LaSnSbO6 [P6322] / r2SCAN / formation energy -2.35 eV per atom
PdTa2S6 [C2/m] / rev-vdW-DF2 / formation energy -0.89 eV per atom
Sn4As3 [R-3m] / r²SCAN+rVV10 / formation energy -0.09 eV per atom
Ti<sub>3</sub>Rh [Pm-3n, cubic] / r2SCAN / formation energy -0.44 eV per atom
MgHf<sub>2</sub>Rh<sub>5</sub>B<sub>2</sub> [P4/mbm, tetragonal] / PBE / formation energy -0.80 eV per atom
LiMnS<sub>2</sub> [Pnnm, orthorhombic] / r²SCAN+rVV10 / formation energy -1.18 eV per atom
tetragonal yttrium manganese boride YMn₂B₂ [I4/mmm], non-spin-polarized / r2SCAN / formation energy -0.19 eV per atom
Ba<sub>2</sub>Bi<sub>2</sub>O<sub>5</sub> [C2/m, monoclinic] / r2SCAN / formation energy -1.97 eV per atom
Ba<sub>3</sub>AgGaGeO<sub>8</sub> [Cm, monoclinic] / r²SCAN+U / formation energy -2.22 eV per atom
ZrTiGe [I4/mmm] / r2SCAN / formation energy -0.82 eV per atom
Fe<sub>4</sub>Ni<sub>5</sub>Ge<sub>3</sub> [P4/mmm, tetragonal] / r2SCAN / formation energy -0.15 eV per atom
Na3Zr2Sn2N5 [R3m] / r2SCAN / formation energy -0.87 eV per atom